First-principles data

Calculations on the reaction H2O* + F* → HF* + OH* on Ru(0001) with harmonic transition-state theory on RPBE//rev-vdW-DF2 yield a 300 °C reverse rate constant per site at unit coverages, log10(k/s⁻¹) of 12.2. Calculations on NH2N* dissociation to NHN* + H* at the (111) surface of copper with harmonic transition-state theory on rev-vdW-DF2 (remark: this method missed its lab check on barriers) yield a log10 of the rate constant of the forward reaction in s⁻¹ at 200 °C of 0.9, a log10 of the rate constant of the forward reaction in s⁻¹ at 300 °C of 3.0, a log10 of the rate constant of the forward reaction in s⁻¹ at 400 °C of 4.4 and a 300 °C reverse rate constant per site at unit coverages, log10(k/s⁻¹) of 5.9. Calculations on N on O's site in a stack of amorphous HfO2 between Ru(0001) electrodes (1.4 Å from the electrode's outer plane at interface 1, at a site bonded to 3 Hf + 1 Ru, 10.5×10¹³ per cm²) with r²SCAN (remark: one site in one model; the defect moves or rebonds away from this site) yield a ΔN_Bader of the electrode due to the defect (positive for electrons gained) of -0.15, a N–Ru bond length, the shortest bond of the N atom of 1.99 Å and a QTAIM atomic charge of N of -1.34 e. Calculations on O on N's site (1.1 Å into the electrode from the electrode's outer plane that the polarization points towards; nearest its centre are O at 0.0 Å, Ti at 2.1 Å and Ti at 2.1 Å) in a stack of o-phase Hf0.5Zr0.5O2 MIM stack (TiN(111) electrodes, O excess of 5.6 atoms nm⁻²) with PBEsol on r²SCAN geometries (remark: atoms' shifts narrowly missed their lab check; one small model of the interface; the oxide has a head-to-head domain wall) yield a mean initial-state Ti 2p core-electron binding energy shift (ΔCEBE) induced by the defect on 3 atoms lying 2.1 Å from its centre of 0.03 eV, a change in Ti 2p binding energy on introducing the defect (initial-state model, single atom, lower in value of 2 kinds of site 2.2 Å from the defect centre) of 0.07 eV, a defect-induced Ti 2p core-level binding energy shift (initial-state approximation, mean of 2 atoms at 2.2 Å from the defect centre, higher-valued of 2 groups there) of 0.14 eV, a defect-induced initial-state O 1s CLS of a single atom at 2.8 Å from the centre of the defect of 0.00 eV, a defect-induced initial-state O 1s CLS of a single atom at 2.9 Å from the centre of the defect of 0.05 eV and a defect-induced N 1s core-level binding energy shift (initial-state approximation, mean of 5 atoms at 3.0 Å from the defect centre, lower-valued of 2 groups there) of 0.05 eV. With rev-vdW-DF2 on r²SCAN+rVV10 geometries, we obtain for the reaction Si-CH3 + NH3 → Si-NH2 + CH4 of one molecule with one Si-CH3 bond in organosilicate glass (SiCOH) with two methyl groups to three Si (modelled as Si27C18O45H54) (mean over 3 typical bonds) (remark: barely checked against measurements; the glass is a bond-switching model; probably about 0.2 eV too low, to judge by coupled cluster on molecules) a transition-state energy relative to the gas-phase molecule and pristine glass of 2.24 eV and an E_act with respect to the molecule's most favorable state next to the bond of 2.46 eV. With ωB97M-V//ωB97X-D3(BJ), we obtain for the gas-phase ion-pair formation e⁻ + CuCp(SMe2) → CuCp⁻ + Me2S⁺ + e⁻ (remark: not checked against measurements; a structure keeps a stray imaginary mode) a thermochemical threshold Eth(0 K) of 9.39 eV. Calculations on an O atom (bonded to 2 In and 1 Ga at 1.85 to 2.19 Å) in InGaZnO4 in a low-density amorphous state at 5.53 g/cm³ (defect-free, quenched sample 6) with LAK on r²SCAN geometries (remark: such values missed their lab check; a learned potential made the glass) yield a NQCC C_Q for ¹⁷O of 3.89 MHz. Calculations on the reaction CN* → C* + N* on Al/Ni-terminated NiAl(110) precovered with 10.7 O per nm² (0.94 nm² cell) with r²SCAN+rVV10//rev-vdW-DF2 (remark: the same calculation in rev-vdW-DF2 missed its lab check on clean surfaces' barriers; the surface itself rearranges) yield an activation energy (Ea) relative to the adsorbed reactant state of 2.14 eV, a transition-state energy relative to the separately adsorbed products of 2.11 eV and a ΔETS relative to the clean surface (gas-phase reference for both) of 0.29 eV. With r²SCAN+rVV10, we obtain for the reaction SiMe3(NHSiMe3) → hmds* + H* (by N-H scission, opening one of the surface's Si-O bonds; SiMe3(NHSiMe3) = hexamethyldisilazane) on a-SiO2 (4.1 OH/nm²) (1.45 nm² cell) (remark: one patch of a glass that a learned potential made; the slab has a lower form) a Bader charge on the reacting Si atom in the transition state of 3.31 e, a Bader charge on the reacting O atom in the transition state of -1.56 e, a Bader charge on the reacting N atom in the transition state of -2.22 e and a Bader charge on the reacting H atom in the transition state of 0.56 e. Calculations on the gas-phase dissociative electron attachment e⁻ + WCp(CO)(NO) → W(CO)(NO) + Cp⁻ with PBE0-D3(BJ)//ωB97X-D3(BJ) (remark: not checked against measurements; the double hybrid and the other functionals disagree; a ground state's spin is unsure) yield a thermochemical threshold Eth(0 K) of 3.26 eV. Calculations on an isolated neutral Li–N atom pair (lowest electronic state found, head-on collision, by centre-of-mass energy) with scalar-relativistic ωB97M-V (remark: not checked against measurements) yield a distance of closest approach r0 at E = 1 eV of 1.249 Å, a distance of closest approach r0 at E = 3 eV of 1.145 Å, a distance of closest approach r0 at E = 10 eV of 0.898 Å, a distance of closest approach r0 at E = 30 eV of 0.634 Å, a distance of closest approach r0 at E = 100 eV of 0.4205 Å and a distance of closest approach r0 at E = 300 eV of 0.2741 Å. Calculations on Pt on Ga's site in β-Ga2O3 (C2/m) (on the Ga site with 6 O neighbours at a mean 2.00 Å, net spin 0 μB at charge +1 and 1 μB at charge 0) with HSE06 (remark: such barriers missed their lab check, and real ones can be far lower) yield an electron capture barrier Eb (classical, CCD, initial charge state q = +1) of 0.12 eV. With r²SCAN on HSE06 geometries, we obtain for the boron-boron pair (B_C–B_C) in 4H-carborundum (4H polytype, charge +1, spin 1/2, on the quasi-cubic site of C and the quasi-cubic site of C, about C1 symmetry, nucleus: Si with 2 C at 1.83 to 1.84 Å and 2 B at 1.97 to 1.98 Å, 1.98 Å from the atom with the most spin) (remark: probably depends on the cell's size; the isotropic part lacks core polarization) an isotropic ²⁹Si hyperfine parameter A_iso of 9.11 MHz and a ²⁹Si dipolar hyperfine coupling T (A∥ = a_iso + 2T) of 2.05 MHz. With r²SCAN+rVV10//rev-vdW-DF2, we obtain for CCHCHC on W(110) (remark: the same calculation in rev-vdW-DF2 missed its lab check) a formation energy w.r.t. CH4(g) + H2(g) of 2.81 eV. With r²SCAN-D4//ωB97X-D3(BJ), we obtain for gaseous NbBr2⁻ (quintet, anion of: niobium dibromide) (remark: the singlet is spin-contaminated, so the true gap may differ much; a ground state's spin is unsure) an electronic energy difference (singlet minus quintet) of 0.60 eV. Calculations on SiCl2OH adspecies on the Si termination of Mo3Si(110) with optB88-vdW//rev-vdW-DF2 (remark: the same calculation in rev-vdW-DF2 missed its lab check) yield a ΔE_form (ref. H2O(g), SiH4(g), HCl(g), H2(g)) of -3.83 eV. With PBE0-D3(BJ), we obtain for gaseous Ni(dmamp)2 (dmamp: 1-dimethylamino-2-methyl-2-propoxo) (remark: a ground state's spin is unsure) a μ of 0.21 D, a HOMO energy, E_HOMO of -5.30 eV, a calculated HOMO/LUMO gap, ΔEH-L of 5.03 eV, a ZPE correction to the electronic energy of 1057.6 kJ mol⁻¹, a S°(298 K) of 588 J/(mol K) and a harmonic wavenumber of the most intense infrared absorption of 3017 cm-1. With ωB97M-V//ωB97X-D3(BJ), we obtain for the gas-phase ion-pair formation e⁻ + SiEt3 → SiEt2⁻ + C2H5⁺ + e⁻ (remark: not checked against measurements) a thermochemical threshold Eth(0 K) of 9.96 eV. Calculations on coherently strained Nb on Zr(0001) (1 monolayer) with r²SCAN+rVV10 (remark: the slab's magnetism may be an artefact) yield an E_vac − EF of 4.16 eV, a d_min(first layer–Zr_sub) of 2.77 Å, an absolute value of the Hirshfeld-projected spin moment per atom, top layer of 1.34 μB and a d-band center of the topmost atomic layer (EF = 0) of 0.84 eV. Calculations on an O atom (of a hydroxyl; neighbours Ga at 1.88 Å (which has 4 O), Zn at 1.99 Å (3 O); H at 0.983 Å; 0.98 Å from the defect) at an O vacancy holding two H (charge +2; as one H on metal and a hydroxyl; the missing O was bonded to 2 In and 2 Zn; nearest metals Zn at 1.8 Å, In at 2.1 Å, In at 2.4 Å, Zn at 3.0 Å and Ga at 3.4 Å) in amorphous indium gallium zinc oxide with an atomic ratio of In:Ga:Zn = 1:1:2 with LAK ΔSCF on r²SCAN geometries (remark: a learned potential made the glass; without the cell's charged background, about 0.2 eV higher per unit of positive charge) yield an oxygen 1s core-level binding energy minus its mean value in the film without defects of 1.60 eV. Calculations on Co on Mg's site in MgO (Fm-3m) (in its lowest form at each charge) with HSEsol (remark: not checked against measurements) yield a V_rel (q = 0) of 0.4 Å³. With r²SCAN+rVV10, we obtain for initially bare wurtzite ZnO(10-10) with 8.9 O/nm² each replaced by 2 F (1.34 nm² cell) a mean QTAIM charge of added fluorine bonded to 4 neighbouring Zn, with at least one such neighbour more than 0.6 Å above it of -0.79 e and an average bond distance r(F–Zn) for added F located more than 0.6 Å below the topmost of its 4 bonded Zn of 2.187 Å. With r²SCAN, we obtain for an O atom (bonded to 2 In and 1 Ga at 1.87 to 2.17 Å) in amorphous indium gallium oxide with an atomic In:Ga ratio of 3:1 (defect-free, quenched sample 3) (remark: such values missed their lab check; a learned potential made the glass) a NQCC C_Q for ¹⁷O of 5.56 MHz and an electric field gradient asymmetry parameter of 0.31. Calculations on an isolated neutral Al–Ge atom pair (lowest electronic state found, head-on collision, by centre-of-mass energy) with scalar-relativistic MP2 (remark: not checked against measurements) yield a distance of closest approach r0 at E = 1000 eV of 0.4677 Å and a distance of closest approach r0 at E = 3000 eV of 0.3106 Å.